Computed values

With HSE06 hybrid DFT, we obtain for a Hf–Ge defect pair (Hf<sub>Al</sub>–Ge<sub>Al</sub>) in α-Al<sub>2</sub>O<sub>3</sub> (minimum-energy configuration at every charge state) (remark: the supercell may bias an open shell's anisotropy; a charge isn't stable at this strain; not checked against measurements) a formation enthalpy change of the defect in charge state -1 with -2% equibiaxial strain in the (001) plane, Fermi energy at the valence-band edge of 1551 meV. Calculations on a vacancy–Ca defect pair (V<sub>O</sub>–Ca<sub>La</sub>) in rhombohedral perovskite LaAlO<sub>3</sub> (minimum-energy configuration at every charge state) with HSE06 hybrid DFT (remark: rough, as the host's stress is far from linear; it may have changed its form; not checked against measurements) yield a formation enthalpy change of the defect in charge state +1 with -2% equibiaxial strain in the (001) plane, Fermi energy at the valence-band edge of -133 meV.